DFT results

vdW-DF predicts that VAsCl (Amm2, #38) has a magnetic moment of 0.0 Bohr magnetons per atom.
LDA predicts that MnRu3Pt2Pd2 (Pmmm) (on the lattice of MnFe3Pt2Pd2) has a magnetic moment of 0.1 Bohr magnetons per atom.